Calculated properties

monoclinic YAg2GeSe4 [No. 8] by DFT-r2SCAN -> mean Ag Bader volume 19.7 Å3, mean Y Bader volume 14.9 Å3, mean Ge Bader volume 17.6 Å3, mean Se Bader volume 28.0 Å3
monoclinic CaAu6In2 [No. 12] by DFT-r2SCAN -> mean Ca Bader volume 12.1 Å3, mean Au Bader volume 21.7 Å3, mean In Bader volume 17.0 Å3
Mn [R3c] by DFT-r2SCAN -> mean Mn Bader volume 14.3 Å3
monoclinic KCaPu2Br8 [No. 10] by r2SCAN+U -> mean K Bader volume 21.5 Å3, mean Ca Bader volume 14.2 Å3, mean Pu Bader volume 23.9 Å3, mean Br Bader volume 43.2 Å3
orthorhombic KCuPuTe3 [No. 63] by r2SCAN+rVV10 -> mean K Bader volume 21.9 Å3, mean Cu Bader volume 16.3 Å3, mean Pu Bader volume 21.5 Å3, mean Te Bader volume 42.9 Å3
monoclinic Tl2ZrI4Br2 [No. 12] by r2SCAN+rVV10 -> mean Tl Bader volume 33.5 Å3, mean Zr Bader volume 13.5 Å3, mean I Bader volume 44.3 Å3, mean Br Bader volume 36.1 Å3
hexagonal Sc2AlN [No. 194] by DFT-r2SCAN -> mean Sc Bader volume 10.8 Å3, mean Al Bader volume 28.4 Å3, mean N Bader volume 14.4 Å3
monoclinic C7H17CoF3N5O6S [No. 4] by r2SCAN+rVV10 -> mean F Bader volume 15.0 Å3